{"compound": "4H-SiC", "system": "sulfur substitutional on carbon (S_{C}), 4H polytype, charge +1, spin 1/2, on the hexagonal site of C, about Cs symmetry, nucleus: Si with 4 C at 1.88 to 1.90 Å, 2.72 Å from the atom with the most spin", "method": "DD-PBE0 on HSE06 geometries", "remark": "the isotropic part lacks core polarization", "isotropic hyperfine interaction with the ²⁹Si nucleus [MHz]": 4.25, "²⁹Si anisotropic hyperfine parameter b (with A∥ = a + 2b) [MHz]": -2.11}